First-principles data

formula & space group & case & theory & remark & result \\
\hline
CdHg2Cu2Te5 & R3m & - & SOGGA11 & - & electronic DOS in a window of about ±0.2 eV centered on the Fermi energy 0.546 states/eV per atom \\
hexagonal Mg$_3$Ir$_2$RhAl$_3$ & P$\bar{6}$2m, hexagonal & - & SG4 & - & electronic DOS in a window of about ±0.2 eV centered on the Fermi energy 0.387 states/eV per atom \\
cubic Cd$_2$Si & Fm$\bar{3}$m, cubic & - & PBEsol & - & electronic DOS in a window of about ±0.2 eV centered on the Fermi energy 0.231 states/eV per atom; ⟨v$_F$⟩ 9.388 10⁵ m/s; G$_H$ 17.48 GPa; VRH Young's modulus 48.02 GPa; single-crystal elastic constant C11 84.53 GPa; single-crystal elastic constant C12 52.52 GPa \\
tetragonal AuIn$_5$ & P4/mmm, tetragonal & - & HSE06 & - & electronic DOS in a window of about ±0.2 eV centered on the Fermi energy 0.359 states/eV per atom \\
orthorhombic MgLa$_2$ & Cmcm, orthorhombic & (001) biaxial strain, ε = +0.5% & MS1 & - & electronic DOS in a window of about ±0.2 eV centered on the Fermi energy 1.115 states/eV per atom \\
orthorhombic Zr$_2$MoSi$_6$ & C222, orthorhombic & - & vdW-DF2 & - & electronic DOS in a window of about ±0.2 eV centered on the Fermi energy 0.277 states/eV per atom \\
tetragonal ZrPtCoZn & I$\bar{4}$m2, tetragonal & - & WC & - & electronic DOS in a window of about ±0.2 eV centered on the Fermi energy 0.404 states/eV per atom; ⟨v$_F$⟩ 4.234 10⁵ m/s; spin polarization near E$_F$ 48.94 %; largest atomic spin magnetic moment 1.036 Bohr magnetons \\
SrAlGa4 & P6/mmm & - & HISS & doubtful & electronic DOS in a window of about ±0.2 eV centered on the Fermi energy 0.320 states/eV per atom \\
InGa & P4/mmm & - & WC & - & electronic DOS in a window of about ±0.2 eV centered on the Fermi energy 0.411 states/eV per atom \\
tetragonal YZrSn & P4/nmm, tetragonal & lattice fixed to that of YZrBi & r2SCAN & - & electronic DOS in a window of about ±0.2 eV centered on the Fermi energy 0.662 states/eV per atom \\
trigonal Ga$_4$N$_3$As & P3m1, trigonal & uniaxially strained by +3% along [1$\bar{1}$00] & r2SCAN+SOC & - & electronic DOS in a window of about ±0.2 eV centered on the Fermi energy 0.070 states/eV per atom; strain energy per atom 6.819 meV atom⁻¹; uniaxial tensile stress (negative in compression) 5.546 GPa \\
rhombohedral CuSnS$_3$ & R$\bar{3}$, rhombohedral & uniaxially strained by -2.25% along [0001] & r2SCAN+D3(BJ) & - & electronic DOS in a window of about ±0.2 eV centered on the Fermi energy 0.707 states/eV per atom \\
tetragonal Ti$_2$Ru$_3$In & P4/mmm, tetragonal & - & r2SCAN & - & electronic DOS in a window of about ±0.2 eV centered on the Fermi energy 0.465 states/eV per atom; isotropically averaged Drude plasma energy 4.442 eV; ab-plane unscreened plasma frequency 4.566 eV; ω$_p$ ∥ c 4.183 eV; bulk resistivity × MFP, directional mean 14.04 10⁻¹⁶ Ω m²; ρλ perpendicular to the c-axis 15.04 10⁻¹⁶ Ω m² \\
tetragonal Zr$_4$HfRu & P4/mmm, tetragonal & - & r2SCAN+rVV10 & - & electronic DOS in a window of about ±0.2 eV centered on the Fermi energy 0.963 states/eV per atom \\
Li3Tl & Fm-3m & -0.5% biaxial strain in the (111) plane & MS1 & - & electronic DOS in a window of about ±0.2 eV centered on the Fermi energy 0.367 states/eV per atom; ⟨v$_F$⟩ 8.950 10⁵ m/s; strain energy per atom 0.364 meV atom⁻¹; ⟨σ$_∥$⟩ (tension positive) -0.428 GPa \\
tetragonal LaIr$_2$SiAs & I4mm, tetragonal & - & r2SCAN+SOC & - & electronic DOS in a window of about ±0.2 eV centered on the Fermi energy 0.361 states/eV per atom \\